compound	symmetry	system	functional	remark	result
aminated monoclinic HfO2(001), with 3.8 bridging NH2 and 3.8 bridging OH per nm²	-	surface N atom (bonded to 2 H, and to C of the adsorbate; 2.0 Å above the adsorbate-free surface's top heavy atom) beside reacted CO2 (turned into CH2NO2 (with NH2 from the slab, on Hf)), coverage 0.95 per nm²	r²SCAN on r²SCAN+rVV10 geometries	the surface is metastable, as it has a lower form; other products may be lower	Bader charge of N (ground state) -1.34 e; Bader charge of N (with the core hole, counting its charge) -1.26 e
wurtzite AlN	-	Zr–Ca complex (Zr_Al–Ca_Al), charge 0, atom: N with 2 Al at 1.85 Å, 1 Zr at 2.00 Å and 1 Ca at 2.23 Å, 2.0 Å from the defect	r²SCAN	-	Bader charge of N (ground state) -2.06 e; change in the Bader charge of N (from the perfect crystal) 0.34 e
beta-Si3N4	No. 176	O–Hf complex (O_i–Hf_Si), charge state -2	r²SCAN	-	Bader charge of N (mean over 2 atoms 3.1 Å from the defect's centre) -2.31 e; Bader charge of N (one atom 3.2 Å from the defect's centre) -2.18 e; Bader charge of Si (one atom 3.4 Å from the defect's centre) 3.08 e; Bader charge of N (one atom 3.6 Å from the defect's centre) -2.31 e; Bader charge of N (one atom 5.2 Å from the defect's centre) -2.21 e; Bader charge of Si (one atom 6.0 Å from the defect's centre) 3.07 e